DFT results

According to HSE06 hybrid DFT, a thin (001)-oriented layer of Co2Zr2Sc3 (thickness ≈ 15 Å, indices referred to the ordered cell, Y substituted for the outermost Sc) has a work function φ of 2.54 eV.
According to r²SCAN+SOC, the (10-10) AlY6Sb2 surface in P-62m, #189 (film 21.2 angstroms in thickness) (remark: doubtful: it includes the strain energy of another functional's geometry) has a surface energy γ of 0.87 J/m2.